Relaxed structures from a DFT study of Mn at the coincidence interface of Rh(111) with N-terminated WC-type TaN(0001)

They can include metastable forms and reference structures, such as a clean host or a free molecule. Learned potentials proposed many of the starting structures, and made any amorphous part.

A periodic cell (MnN52Rh95Ta39, net moment 2.3 μB), relaxed in r2SCAN with the first 42 atoms held:
187
Lattice="10.7495 0 0 -5.3747 9.3093 0 -5.3747 3.1031 22.7178" pbc="T T T"
Ta 5.364 3.093 19.242
Ta -2.479 3.802 19.221
Ta 3.282 5.258 19.212
Ta -4.564 5.951 19.209
Ta -1.654 6.655 19.212
Ta 1.223 7.398 19.221
Ta -6.622 8.13 19.209
Ta -3.706 8.823 19.209
Ta -0.821 9.541 19.242
Ta -8.687 10.27 19.242
Ta -5.771 10.991 19.212
Ta -2.888 11.704 19.221
Ta 0.41 4.532 19.253
N -2.947 5.473 20.343
N 2.905 6.968 20.343
N -4.964 7.635 20.312
N -4.101 10.463 20.343
N -0.821 3.292 20.441
N 2.099 4.085 20.441
N -5.826 4.811 20.35
N -0.047 6.218 20.441
N -2.087 8.3 20.35
N 0.832 9.041 20.45
N -6.979 9.793 20.35
N -1.27 11.221 20.45
N -9.081 11.952 20.45
Rh 0.444 7.637 22.11
Rh -7.671 12.317 22.11
Rh -2.291 12.259 22.11
Rh 1.814 5.198 22.228
Rh -6.22 5.251 22.236
Rh -3.533 5.37 22.234
Rh -0.868 5.414 22.228
Rh -7.641 7.527 22.234
Rh -2.272 7.739 22.236
Rh -9.038 9.901 22.182
Rh -6.401 9.914 22.236
Rh -3.719 10.006 22.234
Rh -0.965 10.03 22.182
Rh -10.265 12.283 22.182
Rh -5.089 12.293 22.228
Rh -4.964 7.635 22.28
Rh 0.442 1.43 1.693
Rh 3.115 1.448 1.682
Rh 5.781 1.431 1.694
Rh 8.489 1.418 1.686
Rh -0.924 3.745 1.705
Rh 7.127 3.733 1.675
Rh 1.757 3.775 1.704
Rh 4.439 3.783 1.685
Rh -2.299 6.057 1.691
Rh 0.388 6.081 1.703
Rh 3.077 6.117 1.691
Rh 5.766 6.076 1.656
Rh -3.608 8.406 1.658
Rh -0.96 8.404 1.686
Rh 1.726 8.423 1.675
Rh 4.435 8.432 1.657
Rh 1.747 0.65 3.877
Rh -0.945 0.652 3.864
Rh 4.437 0.66 3.872
Rh 7.118 0.657 3.865
Rh -2.29 2.98 3.878
Rh 0.405 2.979 3.886
Rh 3.098 2.983 3.88
Rh 5.783 2.983 3.867
Rh -3.633 5.314 3.874
Rh -0.947 5.313 3.886
Rh 1.752 5.32 3.883
Rh 4.444 5.313 3.863
Rh -4.972 7.639 3.857
Rh -2.286 7.645 3.867
Rh 0.404 7.645 3.875
Rh 3.095 7.644 3.875
Rh 3.087 4.527 6.05
Rh -0.943 2.214 6.066
Rh 1.754 2.21 6.075
Rh 4.434 2.205 6.092
Rh 7.114 2.212 6.092
Rh -2.293 4.532 6.074
Rh 0.404 4.539 6.066
Rh 5.763 4.533 6.074
Rh -3.635 6.858 6.056
Rh -0.939 6.864 6.066
Rh 1.743 6.875 6.075
Rh 4.421 6.872 6.058
Rh -4.966 9.196 6.051
Rh -2.278 9.188 6.075
Rh 0.399 9.198 6.078
Rh 3.086 9.204 6.072
Rh 0.361 1.43 8.246
Rh -2.275 6.132 8.248
Rh 5.772 6.095 8.242
Rh -3.639 8.423 8.24
Rh 4.418 8.413 8.248
Rh 3.074 1.422 8.285
Rh 5.775 1.435 8.266
Rh 8.436 1.453 8.276
Rh 1.734 3.727 8.257
Rh 4.428 3.737 8.277
Rh -0.974 3.796 8.259
Rh 7.107 3.785 8.282
Rh 0.442 6.106 8.256
Rh 3.107 6.071 8.259
Rh -0.911 8.437 8.28
Rh 1.767 8.418 8.281
Rh 0.271 2.993 10.418
Rh 1.799 5.208 10.404
Rh 4.491 5.262 10.422
Rh -3.584 5.401 10.434
Rh -0.88 5.441 10.419
Rh -4.998 7.642 10.383
Rh -2.276 7.725 10.419
Rh -6.395 9.954 10.412
Rh -3.732 9.974 10.432
Rh 5.809 2.985 10.489
Rh -2.311 3.089 10.543
Mn 3.115 7.535 10.478
Rh 0.534 7.617 10.547
Rh 1.735 9.95 10.476
Rh -0.96 10.004 10.487
Rh 3.004 2.928 10.551
N 4.124 1.911 12.196
N 7.044 2.624 12.194
N -0.82 3.275 12.219
N 2.119 4.082 12.213
N -0.05 6.23 12.217
N 0.825 9.048 12.191
N 4.939 4.814 12.299
N -2.944 5.475 12.31
N 2.932 6.981 12.299
N -4.98 7.635 12.35
N -2.096 8.307 12.3
N -6.981 9.75 12.296
N -4.102 10.457 12.315
Ta 2.493 2.395 13.43
Ta 5.371 3.094 13.412
Ta -2.474 3.794 13.428
Ta 0.415 4.53 13.391
Ta 3.286 5.26 13.437
Ta -4.56 5.949 13.448
Ta -1.651 6.651 13.439
Ta 1.23 7.396 13.425
Ta -3.703 8.819 13.447
Ta -0.819 9.541 13.41
Ta 2.067 10.263 13.41
Ta -5.772 10.985 13.436
Ta -6.622 8.128 13.481
N -3.721 2.613 14.902
N -0.817 3.336 14.911
N 2.063 4.062 14.91
N 4.954 4.761 14.925
N -2.894 5.463 14.931
N -0.005 6.193 14.91
N 2.875 6.927 14.933
N -4.958 7.633 14.946
N -2.058 8.349 14.926
N 0.819 9.068 14.901
N -7.036 9.795 14.93
N -4.117 10.509 14.932
N -1.233 11.218 14.902
Ta 2.485 2.387 16.326
Ta 5.374 3.096 16.327
Ta -2.48 3.808 16.326
Ta 0.412 4.531 16.325
Ta 3.299 5.249 16.326
Ta -4.551 5.955 16.329
Ta -1.654 6.671 16.326
Ta 1.232 7.397 16.326
Ta -6.621 8.117 16.334
Ta -3.714 8.829 16.328
Ta -0.826 9.545 16.326
Ta 2.063 10.261 16.327
Ta -5.783 10.981 16.327
N -0.818 3.337 17.74
N 2.06 4.063 17.74
N 4.952 4.762 17.729
N -2.898 5.465 17.722
N -0.007 6.193 17.74
N 2.875 6.93 17.723
N -4.962 7.633 17.717
N -2.058 8.348 17.728
N -7.034 9.794 17.73
N -4.117 10.507 17.722
N -3.723 2.614 17.751
N 0.818 9.07 17.75
N -1.236 11.219 17.75

A periodic cell (MnN52Rh95Ta39, net moment 2.3 μB), relaxed in r2SCAN with the first 42 atoms held:
187
Lattice="10.7495 0 0 -5.3747 9.3093 0 -5.3747 3.1031 22.7178" pbc="T T T"
Ta 5.364 3.093 19.242
Ta -2.479 3.802 19.221
Ta 3.282 5.258 19.212
Ta -4.564 5.951 19.209
Ta -1.654 6.655 19.212
Ta 1.223 7.398 19.221
Ta -6.622 8.13 19.209
Ta -3.706 8.823 19.209
Ta -0.821 9.541 19.242
Ta -8.687 10.27 19.242
Ta -5.771 10.991 19.212
Ta -2.888 11.704 19.221
Ta 0.41 4.532 19.253
N -2.947 5.473 20.343
N 2.905 6.968 20.343
N -4.964 7.635 20.312
N -4.101 10.463 20.343
N -0.821 3.292 20.441
N 2.099 4.085 20.441
N -5.826 4.811 20.35
N -0.047 6.218 20.441
N -2.087 8.3 20.35
N 0.832 9.041 20.45
N -6.979 9.793 20.35
N -1.27 11.221 20.45
N -9.081 11.952 20.45
Rh 0.444 7.637 22.11
Rh -7.671 12.317 22.11
Rh -2.291 12.259 22.11
Rh 1.814 5.198 22.228
Rh -6.22 5.251 22.236
Rh -3.533 5.37 22.234
Rh -0.868 5.414 22.228
Rh -7.641 7.527 22.234
Rh -2.272 7.739 22.236
Rh -9.038 9.901 22.182
Rh -6.401 9.914 22.236
Rh -3.719 10.006 22.234
Rh -0.965 10.03 22.182
Rh -10.265 12.283 22.182
Rh -5.089 12.293 22.228
Rh -4.964 7.635 22.28
Rh 0.443 1.431 1.691
Rh 3.116 1.447 1.675
Rh 5.783 1.431 1.693
Rh 8.49 1.419 1.685
Rh -0.924 3.747 1.705
Rh 7.128 3.734 1.674
Rh 1.757 3.777 1.704
Rh 4.44 3.784 1.685
Rh -2.297 6.059 1.691
Rh 0.39 6.083 1.705
Rh 3.079 6.117 1.691
Rh 5.766 6.076 1.657
Rh -3.606 8.407 1.656
Rh -0.958 8.405 1.692
Rh 1.728 8.423 1.676
Rh 4.436 8.433 1.657
Rh -0.943 0.653 3.865
Rh 1.751 0.654 3.871
Rh 4.44 0.665 3.872
Rh 7.121 0.659 3.868
Rh -2.288 2.982 3.878
Rh 0.408 2.98 3.887
Rh 3.099 2.985 3.875
Rh 5.785 2.986 3.865
Rh -3.632 5.314 3.87
Rh -0.945 5.314 3.886
Rh 1.755 5.319 3.885
Rh 4.445 5.313 3.869
Rh -4.969 7.642 3.854
Rh -2.285 7.646 3.868
Rh 0.41 7.647 3.88
Rh 3.1 7.645 3.871
Rh -3.621 6.865 6.04
Rh -0.941 2.217 6.065
Rh 1.759 2.214 6.073
Rh 4.437 2.201 6.073
Rh 7.114 2.217 6.092
Rh -2.293 4.534 6.074
Rh 0.404 4.541 6.067
Rh 3.091 4.538 6.069
Rh 5.765 4.535 6.079
Rh -0.935 6.867 6.064
Rh 1.744 6.877 6.071
Rh 4.43 6.871 6.057
Rh -4.963 9.197 6.052
Rh -2.272 9.191 6.071
Rh 0.409 9.199 6.095
Rh 3.09 9.207 6.073
Rh 0.363 1.437 8.244
Rh -2.274 6.135 8.242
Rh 5.777 6.095 8.247
Rh -3.632 8.426 8.232
Rh 4.431 8.415 8.237
Rh 3.078 1.431 8.279
Rh 5.773 1.452 8.271
Rh 8.434 1.458 8.278
Rh 1.734 3.732 8.258
Rh -0.978 3.799 8.261
Rh 4.429 3.75 8.292
Rh 7.105 3.794 8.282
Rh 0.443 6.11 8.258
Rh 3.114 6.066 8.25
Rh -0.913 8.444 8.279
Rh 1.768 8.423 8.285
Rh 0.263 2.999 10.416
Rh 1.803 5.212 10.404
Rh -3.57 5.401 10.425
Rh -0.885 5.438 10.413
Rh 3.148 7.551 10.436
Rh -4.973 7.657 10.377
Rh -2.274 7.727 10.415
Rh -6.392 9.95 10.416
Rh -3.722 9.983 10.428
Rh 2.997 2.927 10.545
Rh 5.783 3.02 10.479
Mn 4.511 5.262 10.468
Rh 0.508 7.614 10.548
Rh 1.724 9.946 10.492
Rh -0.964 10.014 10.489
Rh -2.327 3.085 10.554
N 4.125 1.911 12.197
N 7.043 2.627 12.193
N -0.818 3.275 12.22
N 2.129 4.082 12.213
N -0.055 6.223 12.22
N 0.823 9.048 12.194
N 4.925 4.811 12.285
N -2.95 5.476 12.312
N 2.917 6.938 12.307
N -4.962 7.627 12.345
N -2.102 8.301 12.302
N -6.978 9.778 12.299
N -4.101 10.452 12.315
Ta 2.494 2.395 13.43
Ta 5.37 3.096 13.414
Ta -2.475 3.794 13.428
Ta 0.418 4.527 13.39
Ta -4.566 5.941 13.447
Ta -1.651 6.65 13.442
Ta 1.224 7.395 13.427
Ta -6.627 8.125 13.443
Ta -0.824 9.538 13.411
Ta 2.065 10.263 13.411
Ta -5.768 10.986 13.442
Ta 3.285 5.25 13.46
Ta -3.705 8.82 13.453
N -3.723 2.611 14.901
N -0.819 3.335 14.911
N 2.059 4.057 14.916
N 4.955 4.758 14.927
N -2.897 5.462 14.931
N -0.007 6.192 14.912
N 2.873 6.928 14.932
N -4.964 7.63 14.94
N -2.058 8.348 14.927
N 0.818 9.069 14.902
N -7.037 9.788 14.926
N -4.118 10.506 14.933
N -1.234 11.218 14.903
Ta 2.483 2.385 16.327
Ta 5.373 3.094 16.328
Ta -2.481 3.807 16.326
Ta 0.411 4.529 16.325
Ta 3.297 5.248 16.33
Ta -4.552 5.954 16.328
Ta -1.655 6.67 16.326
Ta 1.231 7.396 16.326
Ta -6.623 8.116 16.327
Ta -3.716 8.827 16.328
Ta -0.827 9.544 16.327
Ta 2.062 10.259 16.326
Ta -5.785 10.979 16.327
N -0.819 3.337 17.74
N 2.059 4.061 17.741
N 4.952 4.761 17.729
N -2.899 5.464 17.722
N -0.008 6.192 17.74
N 2.875 6.931 17.723
N -4.964 7.633 17.715
N -2.059 8.347 17.729
N -7.034 9.791 17.728
N -4.117 10.506 17.722
N -3.723 2.613 17.751
N 0.818 9.069 17.75
N -1.236 11.218 17.751

A periodic cell (MnN52Rh95Ta39, net moment 2.2 μB), relaxed in r2SCAN with the first 42 atoms held:
187
Lattice="10.7495 0 0 -5.3747 9.3093 0 -5.3747 3.1031 22.7178" pbc="T T T"
Ta 5.364 3.093 19.242
Ta -2.479 3.802 19.221
Ta 3.282 5.258 19.212
Ta -4.564 5.951 19.209
Ta -1.654 6.655 19.212
Ta 1.223 7.398 19.221
Ta -6.622 8.13 19.209
Ta -3.706 8.823 19.209
Ta -0.821 9.541 19.242
Ta -8.687 10.27 19.242
Ta -5.771 10.991 19.212
Ta -2.888 11.704 19.221
Ta 0.41 4.532 19.253
N -2.947 5.473 20.343
N 2.905 6.968 20.343
N -4.964 7.635 20.312
N -4.101 10.463 20.343
N -0.821 3.292 20.441
N 2.099 4.085 20.441
N -5.826 4.811 20.35
N -0.047 6.218 20.441
N -2.087 8.3 20.35
N 0.832 9.041 20.45
N -6.979 9.793 20.35
N -1.27 11.221 20.45
N -9.081 11.952 20.45
Rh 0.444 7.637 22.11
Rh -7.671 12.317 22.11
Rh -2.291 12.259 22.11
Rh 1.814 5.198 22.228
Rh -6.22 5.251 22.236
Rh -3.533 5.37 22.234
Rh -0.868 5.414 22.228
Rh -7.641 7.527 22.234
Rh -2.272 7.739 22.236
Rh -9.038 9.901 22.182
Rh -6.401 9.914 22.236
Rh -3.719 10.006 22.234
Rh -0.965 10.03 22.182
Rh -10.265 12.283 22.182
Rh -5.089 12.293 22.228
Rh -4.964 7.635 22.28
Rh 0.445 1.415 1.689
Rh 3.118 1.434 1.675
Rh 5.785 1.419 1.691
Rh 8.493 1.404 1.684
Rh -0.918 3.732 1.706
Rh 7.13 3.72 1.679
Rh 1.76 3.765 1.703
Rh 4.442 3.772 1.683
Rh -2.294 6.046 1.693
Rh 0.394 6.071 1.704
Rh 3.081 6.105 1.692
Rh 5.769 6.063 1.655
Rh -3.603 8.393 1.655
Rh -0.953 8.391 1.683
Rh 1.73 8.412 1.676
Rh 4.439 8.419 1.657
Rh -0.936 0.631 3.866
Rh 1.758 0.631 3.871
Rh 4.441 0.643 3.866
Rh 7.123 0.636 3.868
Rh -2.283 2.959 3.875
Rh 0.411 2.958 3.878
Rh 3.105 2.958 3.876
Rh 5.791 2.963 3.86
Rh -3.626 5.292 3.87
Rh -0.939 5.292 3.884
Rh 1.76 5.296 3.888
Rh 4.449 5.289 3.867
Rh -4.963 7.618 3.858
Rh -2.279 7.622 3.856
Rh 0.41 7.628 3.879
Rh 3.103 7.623 3.874
Rh -3.62 6.826 6.049
Rh -0.932 2.187 6.062
Rh 1.762 2.178 6.072
Rh 4.439 2.174 6.09
Rh 7.122 2.184 6.087
Rh -2.283 4.5 6.075
Rh 0.409 4.507 6.064
Rh 3.092 4.498 6.07
Rh 5.775 4.498 6.067
Rh -0.935 6.837 6.061
Rh 1.748 6.845 6.073
Rh 4.437 6.841 6.053
Rh -4.95 9.168 6.058
Rh -2.269 9.163 6.073
Rh 0.406 9.171 6.093
Rh 3.096 9.179 6.073
Rh 0.378 1.391 8.248
Rh 3.119 6.021 8.245
Rh -2.26 6.097 8.241
Rh 5.788 6.054 8.235
Rh -3.622 8.389 8.236
Rh 4.438 8.379 8.234
Mn 3.088 1.385 8.305
Rh 5.783 1.4 8.268
Rh 8.441 1.417 8.276
Rh 1.748 3.683 8.261
Rh 4.437 3.694 8.277
Rh 7.117 3.747 8.277
Rh -0.956 3.751 8.255
Rh 0.456 6.065 8.257
Rh -0.906 8.399 8.273
Rh 1.77 8.381 8.281
Rh 0.295 2.928 10.407
Rh 1.83 5.142 10.431
Rh 4.502 5.234 10.421
Rh -3.566 5.36 10.42
Rh -0.863 5.37 10.399
Rh 3.129 7.521 10.42
Rh -4.975 7.602 10.38
Rh -2.258 7.682 10.419
Rh -6.391 9.904 10.416
Rh 3.076 2.873 10.531
Rh 5.823 2.95 10.485
Rh -2.294 3.055 10.549
Rh -3.728 9.918 10.45
Rh 1.73 9.89 10.496
Rh -0.945 9.951 10.457
Rh 0.501 7.557 10.555
N 4.11 1.929 12.184
N 7.037 2.635 12.198
N -0.831 3.291 12.221
N 2.086 4.12 12.238
N -0.055 6.247 12.215
N 0.829 9.062 12.205
N 4.931 4.83 12.308
N -2.956 5.484 12.31
N 2.909 6.98 12.317
N -4.967 7.642 12.348
N -2.098 8.329 12.29
N -6.974 9.787 12.305
N -4.101 10.489 12.312
Ta 2.488 2.418 13.43
Ta 5.363 3.105 13.411
Ta -2.482 3.808 13.43
Ta 0.398 4.545 13.398
Ta 3.279 5.27 13.445
Ta -1.661 6.67 13.437
Ta 1.216 7.412 13.432
Ta -3.706 8.839 13.444
Ta -0.824 9.558 13.409
Ta 2.064 10.277 13.415
Ta -5.771 11.002 13.444
Ta -4.563 5.961 13.454
Ta -6.625 8.141 13.455
N -3.726 2.622 14.904
N -0.824 3.347 14.915
N 2.056 4.073 14.917
N 4.951 4.768 14.929
N -2.9 5.475 14.932
N -0.013 6.205 14.912
N 2.871 6.939 14.935
N -4.965 7.644 14.943
N -2.062 8.361 14.922
N 0.814 9.08 14.905
N -7.038 9.8 14.929
N -4.121 10.52 14.932
N -1.237 11.229 14.9
Ta 2.482 2.395 16.327
Ta 5.37 3.103 16.327
Ta -2.484 3.815 16.327
Ta 0.408 4.539 16.327
Ta 3.296 5.257 16.329
Ta -4.555 5.963 16.329
Ta -1.658 6.679 16.326
Ta 1.228 7.405 16.328
Ta -6.624 8.124 16.33
Ta -3.718 8.837 16.327
Ta -0.829 9.553 16.326
Ta 2.06 10.268 16.328
Ta -5.787 10.987 16.328
N -0.821 3.342 17.741
N 2.058 4.067 17.741
N 4.95 4.767 17.729
N -2.9 5.47 17.722
N -0.01 6.198 17.741
N 2.873 6.935 17.723
N -4.964 7.639 17.716
N -2.061 8.352 17.728
N -7.035 9.797 17.73
N -4.118 10.512 17.722
N -3.725 2.618 17.751
N 0.816 9.074 17.751
N -1.238 11.223 17.75

A slab (MnN52Rh96Ta39, net moment 3.4 μB), relaxed in r2SCAN with the first 42 atoms held:
188
Lattice="10.7495 0 0 -5.3747 9.3093 0 0 0 33.78" pbc="T T F"
Ta 4.554 0.231 13.391
Ta 7.436 0.96 13.391
Ta -0.397 1.681 13.361
Ta 2.486 2.393 13.37
Ta 5.363 3.092 13.391
Ta 8.27 3.801 13.37
Ta 0.41 4.53 13.402
Ta 3.281 5.257 13.361
Ta 6.184 5.95 13.358
Ta -1.655 6.654 13.361
Ta 1.222 7.397 13.37
Ta 4.126 8.129 13.358
Ta -3.707 8.822 13.358
N 9.144 0.483 14.499
N 1.273 1.152 14.492
N 4.922 4.809 14.499
N -2.947 5.472 14.492
N 2.904 6.967 14.492
N 5.784 7.633 14.461
N -2.088 8.299 14.499
N 4.104 1.91 14.599
N 7.043 2.641 14.599
N -0.821 3.291 14.59
N 2.099 4.084 14.59
N -0.048 6.216 14.59
N 0.832 9.04 14.599
Rh 7.085 0.591 16.331
Rh 4.41 0.719 16.331
Rh 3.083 2.949 16.259
Rh 5.859 2.972 16.331
Rh 8.452 3.007 16.259
Rh 0.443 7.636 16.259
Rh 9.723 0.604 16.385
Rh 1.655 0.696 16.383
Rh 0.285 2.982 16.377
Rh 1.813 5.197 16.377
Rh 4.528 5.25 16.385
Rh -0.869 5.412 16.377
Rh 7.215 5.369 16.383
Rh 3.107 7.526 16.383
Rh 5.784 7.633 16.429
Rh -2.273 7.738 16.385
Mn 1.648 5.726 5.39
N 2.047 4.13 6.429
N 0.068 6.179 6.429
N 2.833 6.87 6.424
N 9.069 0.468 6.483
N 1.235 1.208 6.488
N 4.137 1.933 6.489
N 7.027 2.625 6.493
N -0.837 3.323 6.517
N 4.977 4.774 6.513
N -2.877 5.473 6.481
N 5.771 7.63 6.483
N -2.057 8.346 6.49
N 0.812 9.086 6.518
Ta 4.511 0.235 7.513
Ta 7.447 0.947 7.498
Ta -0.403 1.638 7.503
Ta 2.471 2.397 7.537
Ta 5.362 3.094 7.5
Ta 8.265 3.829 7.497
Ta 6.218 5.993 7.497
Ta -1.637 6.677 7.535
Ta 4.118 8.098 7.529
Ta -3.723 8.829 7.502
Ta 0.373 4.491 7.597
Ta 3.358 5.234 7.59
Ta 1.22 7.45 7.593
N 9.101 0.466 9.087
N 1.245 1.193 9.092
N 4.119 1.899 9.094
N 7.023 2.619 9.09
N -0.824 3.344 9.118
N 2.062 4.049 9.078
N 4.947 4.765 9.113
N -2.894 5.495 9.085
N -0.007 6.201 9.079
N 2.891 6.921 9.072
N 5.78 7.636 9.087
N -2.066 8.344 9.095
N 0.825 9.061 9.119
Ta 4.544 0.234 10.483
Ta 7.439 0.951 10.48
Ta -0.413 1.667 10.473
Ta 2.479 2.382 10.477
Ta 5.37 3.095 10.48
Ta 8.264 3.812 10.475
Ta 0.409 4.53 10.497
Ta 3.3 5.248 10.483
Ta 6.196 5.96 10.466
Ta -1.659 6.676 10.473
Ta 1.234 7.396 10.488
Ta 4.131 8.115 10.466
Ta -3.721 8.827 10.464
N 9.089 0.479 11.88
N 1.253 1.195 11.874
N 4.136 1.91 11.907
N 7.026 2.614 11.906
N -0.825 3.333 11.898
N 2.06 4.06 11.9
N 4.955 4.762 11.883
N -2.901 5.466 11.873
N -0.011 6.195 11.9
N 2.877 6.93 11.877
N 5.785 7.632 11.863
N -2.063 8.348 11.881
N 0.817 9.071 11.909
Rh 1.729 2.211 18.543
Rh 4.439 2.218 18.527
Rh 7.142 2.199 18.527
Rh -2.257 4.549 18.544
Rh 1.76 6.832 18.543
Rh 0.4 9.175 18.527
Rh -0.958 2.197 18.553
Rh 0.411 4.53 18.564
Rh 3.116 4.512 18.553
Rh 5.816 4.528 18.558
Rh 4.453 6.843 18.572
Rh -3.614 6.875 18.572
Rh -0.926 6.883 18.553
Rh -4.983 9.183 18.572
Rh -2.29 9.214 18.558
Rh 3.08 9.16 18.558
Rh 0.405 1.431 20.742
Rh 3.101 1.427 20.74
Rh 5.785 1.427 20.732
Rh 8.466 1.434 20.734
Rh 1.752 3.749 20.735
Rh 4.44 3.746 20.734
Rh -0.937 3.76 20.735
Rh 7.127 3.752 20.74
Rh -2.271 6.085 20.742
Rh 0.417 6.083 20.735
Rh 3.098 6.076 20.742
Rh -0.925 8.413 20.734
Rh 1.754 8.413 20.74
Rh 5.788 6.077 20.753
Rh -3.617 8.415 20.753
Rh 4.436 8.411 20.753
Rh 1.755 0.656 22.947
Rh 4.442 0.654 22.944
Rh 7.129 0.65 22.944
Rh 9.819 0.653 22.945
Rh 3.1 2.983 22.945
Rh 5.789 2.98 22.944
Rh 8.477 2.977 22.945
Rh 4.442 5.308 22.945
Rh 7.134 5.306 22.947
Rh -2.276 7.633 22.945
Rh 0.409 7.633 22.945
Rh 3.097 7.632 22.947
Rh 5.787 7.634 22.949
Rh 0.413 2.982 22.951
Rh -0.93 5.305 22.951
Rh 1.753 5.306 22.951
Rh -0.934 2.203 25.126
Rh 1.757 2.205 25.127
Rh 4.443 2.205 25.125
Rh 7.129 2.202 25.125
Rh -2.277 4.528 25.126
Rh 0.41 4.531 25.128
Rh 3.099 4.532 25.126
Rh 5.785 4.529 25.124
Rh -3.62 6.857 25.125
Rh -0.934 6.859 25.126
Rh 1.752 6.86 25.126
Rh 4.44 6.858 25.125
Rh -4.964 9.188 25.126
Rh -2.276 9.187 25.125
Rh 0.409 9.187 25.125
Rh 3.096 9.187 25.125
Rh 0.414 1.428 27.279
Rh 3.101 1.429 27.278
Rh 5.789 1.428 27.278
Rh 8.476 1.429 27.278
Rh -0.929 3.756 27.28
Rh 1.757 3.756 27.28
Rh 4.445 3.755 27.278
Rh 7.134 3.756 27.278
Rh -2.273 6.083 27.279
Rh 0.415 6.082 27.28
Rh 3.102 6.083 27.279
Rh 5.789 6.084 27.277
Rh -3.617 8.409 27.277
Rh -0.929 8.409 27.278
Rh 1.758 8.409 27.278
Rh 4.446 8.409 27.277
